At the DFT-HSE06 level, a magnesium substitutional on gallium (Mg_Ga) in AlGaInSb₃ (Imm2, no. 44) shows a (0/-) CTL above the VBM of 0.02 eV and a (0/-) CTL below the CBM of 0.93 eV.